r²SCAN run on CuMg₃₀ZnO₃₂ (P4/mmm, No. 123) finished: hole mass (in the ab plane) = 26 m_e
r2SCAN+rVV10 run on CsYCuCl₅ (C2/c, No. 15) finished: hole mass (along b) = 5.5 m_e, hole mass (at 6° from a) = 9.9 m_e, hole mass (at 6° from the normal to the ab plane) = 32 m_e
r2SCAN+U run on CoThF₆ (R3̄, No. 148) finished: hole mass (in the ab plane) = 47 m_e, hole mass (along c) = 22 m_e
r2SCAN+rVV10 run on C₁₆H₆N₄O₄ (P2₁, No. 4) finished: hole mass (along b) = 3.3 m_e, hole mass (along a) = 8.6 m_e
r²SCAN run on Ba₄YCuW₂O₁₂ (P4/mmm, No. 123) finished: hole mass (in the ab plane) = 1.2 m_e, hole mass (along c) = 11 m_e
r2SCAN+U run on In₃WO₇ (P1, No. 1) finished: hole mass (at 12° from the normal to the ac plane) = 10 m_e, hole mass (at 18° from a) = 24 m_e, hole mass (at 19° from c) = 27 m_e
r²SCAN run on InAlS₃ (P6₁, No. 169) finished: hole mass (in the ab plane) = 7.9 m_e, hole mass (along c) = 1.8 m_e
r²SCAN run on Rb₄BeH₆ (Cm, No. 8) finished: hole mass (at 8° from c) = 2.4 m_e, hole mass (along b) = 3.8 m_e, hole mass (at 8° from the normal to the bc plane) = 7.6 m_e
r2SCAN+U run on KCo₂ScF₈ (C2/m, No. 12) finished: hole mass (along b) = 14 m_e
r2SCAN+rVV10 run on C₄H₆B₁₂Cs₂I₁₂N₂ (C2/m, No. 12) finished: hole mass (at 8° from a) = 1.8 m_e, hole mass (along b) = 3.8 m_e, hole mass (at 8° from the normal to the ab plane) = 12 m_e
r²SCAN run on K₂PuAs₂O₆ (C2/m, No. 12) finished: hole mass (along b) = 1.0 m_e, hole mass (at 4° from the normal to the bc plane) = 17 m_e
r²SCAN run on K2Ag4Se3 (C2/m) finished: hole mass (along b) = 0.13 m_e, hole mass (at 2° from c) = 1.3 m_e, hole mass (at 2° from the normal to the bc plane) = 3.5 m_e